Q: What does TPSS give for LiScN₂I₂ (P2₁/c, No. 14)?
A: The density of states within about 0.4 eV of the Fermi level is 0.330 states/eV per atom.

Task: estimate the PBEsol result for Hf2ZrNbO8 (Amm2) (-0.5% biaxial strain in the (010) plane) (remark: doubtful: the average over energy may be far from the value at the Fermi level itself, and can even change the other way).
Answer: density of states within about 0.4 eV of the Fermi level 0.305 states/eV per atom

Q: What does PBE+D3(BJ) give for TaMo3S7Te (Cm)?
A: The density of states within about 0.4 eV of the Fermi level is 0.258 states/eV per atom.

Task: estimate the r2SCAN result for polydymite (Ni₃S₄) (-1.5% [111] uniaxial strain).
Answer: density of states within about 0.4 eV of the Fermi level 0.579 states/eV per atom, energy relative to the unstrained cell 1.462 meV/atom and uniaxial stress, positive in tension -2.146 GPa

Task: estimate the PBE result for CoNi3Si8 (R-3m) (+1.12% shear strain between [1-100] and [11-20]).
Answer: density of states within about 0.4 eV of the Fermi level 0.233 states/eV per atom, energy relative to the unstrained cell 0.354 meV/atom and shear stress 0.795 GPa

Q: What does LDA (VWN) give for Hf₈C₃N₃ (C2/m, No. 12)?
A: The density of states within about 0.4 eV of the Fermi level is 0.448 states/eV per atom.

Q: What does rev-vdW-DF2 give for Ge₂Si₅C₅ (P3m1, No. 156) (at 2 GPa)?
A: The density of states within about 0.4 eV of the Fermi level is 0.209 states/eV per atom.

Task: estimate the LDA result for Ir4CoCu4Al7 (Cmm2).
Answer: density of states within about 0.4 eV of the Fermi level 0.438 states/eV per atom, spin polarisation near the Fermi level -36.33 % and largest spin moment on one atom 1.420 μB

Task: estimate the r2SCAN result for CrFe4B2Si (I4/mcm) (at 2.5 GPa).
Answer: density of states within about 0.4 eV of the Fermi level 0.612 states/eV per atom, spin polarisation near the Fermi level -7.91 % and largest spin moment on one atom 1.985 μB

Q: What does AM05 give for cubic CuRh₂O₄ (+0.75% [110] uniaxial strain) (remark: doubtful)?
A: The density of states within about 0.4 eV of the Fermi level is 0.655 states/eV per atom and the spin polarisation near the Fermi level is -16.47 %.

Q: What does PBE give for MoWN2 (P-6m2) (P-6m2 order with 12% unlike pairs)?
A: The density of states within about 0.4 eV of the Fermi level is 0.460 states/eV per atom.

Task: estimate the LDA result for Hf3Ti2Ga3 (P63/mcm) (remark: doubtful: the average over energy may be far from the value at the Fermi level itself, and can even change the other way).
Answer: density of states within about 0.4 eV of the Fermi level 0.894 states/eV per atom

Q: What does GFN1-xTB (tight binding) give for NbTi₃O₈ (P6₃mc, No. 186)?
A: The density of states within about 0.4 eV of the Fermi level is 0.405 states/eV per atom and the energy relative to the C2/m structure is 136.7 meV/atom.

Task: estimate the rev-vdW-DF2 result for FeCl2 (C2/m) (-3% biaxial strain in the (001) plane) (remark: not the ground state; doubtful).
Answer: density of states within about 0.4 eV of the Fermi level 0.905 states/eV per atom

Q: What does PW91 give for Cu₂FeSnSe₄ (Fmm2, No. 42)?
A: The density of states within about 0.4 eV of the Fermi level is 0.412 states/eV per atom and the largest spin moment on one atom is 3.022 μB.

Task: estimate the r2SCAN result for NbZrSi2O8 (I-4m2).
Answer: density of states within about 0.4 eV of the Fermi level 0.219 states/eV per atom